Simulation summary

Task: estimate the r²SCAN result for an O atom (neighbours Ga at 1.84 Å (which has 4 O), Ga at 1.86 Å (4 O), Ga at 2.03 Å (5 O); 2.8 Å from the defect) at interstitial H (charge -1; as H on metal; nearest metals Ga at 1.6 Å, Zn at 1.8 Å, Ga at 2.9 Å, Ga at 3.2 Å and Zn at 3.2 Å) in amorphous Ga-Zn oxide (Ga:Zn = 2:1) (remark: such values missed their lab check; a learned potential made the glass; usually not the lowest form at this charge; includes a lasting rearrangement of the glass).
Answer: ¹⁷O QCC (C_Q) 4.71 MHz and electric field gradient asymmetry parameter 0.81

Task: estimate the r²SCAN result for an O atom (bonded to 1 Ga and 2 Zn; 3.68 Å from the defect) at an O vacancy holding one H (charge -1; as H on metal; the missing O was bonded to 2 Ga and 1 Zn; nearest metals In at 1.8 Å, Zn at 2.1 Å, Ga at 2.7 Å, In at 3.0 Å and Ga at 3.1 Å) in amorphous In-Ga-Zn oxide (In:Ga:Zn = 1:1:2) (remark: such values missed their lab check; a learned potential made the glass; it may ionize in a larger cell; metals trap two of the electrons, and in HSE06 such forms are almost never as stable as charge +1).
Answer: ¹⁷O QCC (C_Q) 5.93 MHz and electric field gradient asymmetry parameter 0.26

Q: What does r²SCAN give for an O atom (bonded to 1 In and 2 Ga; 2.70 Å from the defect) at an O vacancy holding one H (charge -1; as H on metal; the missing O was bonded to 2 In and 1 Ga; nearest metals In at 1.8 Å, Ga at 2.1 Å, In at 2.4 Å, In at 3.5 Å and Ga at 3.5 Å) in amorphous InGaZnO₄ cooled from the melt at 270 K/ps (remark: such values missed their lab check; a learned potential made the glass; it may ionize in a larger cell; metals trap two of the electrons, and in HSE06 such forms are almost never as stable as charge +1)?
A: The ¹⁷O QCC (C_Q) is 6.24 MHz and the electric field gradient asymmetry parameter is 0.38.

Q: What does r²SCAN give for an O atom (bonded to 2 In and 2 Ga; 3.54 Å from the defect) at interstitial H (charge +1; as a hydroxyl; nearest metals Ga at 2.4 Å, In at 2.6 Å, In at 2.6 Å, In at 2.9 Å and Ga at 3.2 Å) in amorphous InGaZnO_x (In/Ga/Zn molar ratio 4/1/1) (remark: such values missed their lab check; a learned potential made the glass)?
A: The ¹⁷O QCC (C_Q) is 3.07 MHz and the electric field gradient asymmetry parameter is 0.37.